Computed values

Task: estimate the r2SCAN+rVV10 with HSE06 band edges result for the MoSe$_{2}$(0001) (P6$_{3}$/mmc)/Ag$_{2}$BaS$_{2}$(0001) (P-3m1) heterointerface.
Answer: valence-band edge of the film above that of the substrate -0.09 eV and conduction-band edge of the film above that of the substrate -0.68 eV

Task: estimate the r2SCAN with HSE06 band edges result for Cd$_{3}$Ni/Al$_{2}$O$_{3}$ (remark: a learned potential made the glass; doubtful).
Answer: barrier height Φ$_{Bp}$ 4.567 eV

Task: estimate the r²SCAN result for a GdSi$_{2}$/Si(001) Schottky junction, with segregated P.
Answer: interfacial energy per unit area (γ$_{int}$) 0.53 J/m^2

Task: estimate the r2SCAN with HSE06 band edges result for a PdZn/SiGe(110) Schottky junction (remark: this method failed its lab check).
Answer: barrier height Φ$_{Bn}$ 0.69 eV and barrier height Φ$_{Bp}$ 0.34 eV

Task: estimate the r²SCAN result for BeSb/HfSiO$_{4}$ (remark: a learned potential made the glass).
Answer: vacuum work function of the separated metal slab 4.188 eV and work of separation W$_{sep}$ without relaxation 0.908 J/m^2

Q: What does r2SCAN+rVV10 give for a TiN(001)/SrO-terminated SrTiO$_{3}$(001) (cubic perovskite structure) stack (remark: the interface didn't stay intact)?
A: The interfacial distance is 2.21 Å.

Task: estimate the r²SCAN result for VSi2 on Si(110), with segregated Ge.
Answer: interfacial energy per unit area (γ$_{int}$) 1.61 J/m^2

Q: What does r2SCAN+rVV10 give for AuI(001) (P4$_{2}$/ncm) on AlN(10-10) (P6$_{3}$mc)?
A: The ideal work of separation is 0.35 J/m^2, the minimum atom–atom distance between film and substrate is 3.04 Å and the potential step due to the interface dipole is -0.28 eV.

Task: estimate the r²SCAN result for B_Si at the C54-TiSi$_{2}$(111)/Si(001) interface (areal density 1.12 × 10¹⁴ cm⁻²) (remark: another sort of site lies lower; a lone dopant may differ; an idealized interface; this method failed its lab check).
Answer: site energy w.r.t. the main interface site (substitutional, bulk-like Si) 1.24 eV, relative energy (Si site in the 7th atomic layer of Si vs. main interface site) 1.05 eV, dopant energy on the Si lattice site in the third Si atomic layer from the interface, relative to the primary interface site 0.57 eV, dopant energy on the Si lattice site in the second Si atomic layer from the interface, relative to the primary interface site 0.51 eV, energy change on moving the impurity from the main interface site to a substitutional site in the first silicon atomic layer 0.00 eV and substitutional site energy on the Si site in the first atomic layer of C54-TiSi$_{2}$, relative to the main interface site 0.49 eV

Q: What does r²SCAN give for Nb on CdZnTe2(001)?
A: The interfacial energy per unit area (γ$_{int}$) is 0.57 J/m^2.

Q: What does r²SCAN give for crystalline NbTiN2 on amorphous HfO2 with 4.5 O/nm² between them (remark: a learned potential made the glass; this method failed its lab check)?
A: The effective gate work function φ$_{m}$,eff is 4.852 eV.

Task: estimate the r²SCAN result for an IrO$_{2}$/c-BN(110) Schottky junction.
Answer: interfacial energy per unit area (γ$_{int}$) -0.66 J/m^2

Task: estimate the r2SCAN with HSE06 band edges result for a WSi$_{2}$/3C-SiC(001) Schottky junction (remark: this method failed its lab check).
Answer: barrier height Φ$_{Bn}$ 0.66 eV and barrier height Φ$_{Bp}$ 1.56 eV

Task: estimate the r2SCAN+rVV10 result for Fm-3m HfC(100) on I41/amd YSi2(103).
Answer: ideal work of separation 1.96 J/m^2, minimum atom–atom distance between film and substrate 1.85 Å and Φ(film) − Φ(substrate) -0.05 eV

Task: estimate the r²SCAN result for Pb solute in Ti at 600 K.
Answer: ΔG$_{seg}$ at grain boundaries -0.359 eV, ΔE$_{seg}$ (deepest site) -0.486 eV and excess volume per solute atom 6.013 Å^3

Q: What does r2SCAN+rVV10 with HSE06 band edges give for the Hf$_{2}$Si(211) (I4/mcm)/InSe(0001) (P-6m2) interface (remark: this method failed a lab check: a barrier's change between two metals on one substrate)?
A: The barrier height Φ$_{Bn}$ is 0.60 eV and the barrier height Φ$_{Bp}$ is 0.50 eV.